When the Ni-Pd-Cu-Ag compound Ni2Pd2CuAg (P-1) is calculated with EAM (force field), the mixing enthalpy with respect to C2/m Pd4CuAg and C2/m Ni4CuAg is 14.64 meV atom⁻¹. When Ni7PdCu2Ag2 (P1) is calculated with DFT-r2SCAN (remark: doubtful: it includes the strain energy of another functional's geometry), the mixing enthalpy with respect to C2/m Pd4CuAg and C2/m Ni4CuAg is 9.182 meV atom⁻¹.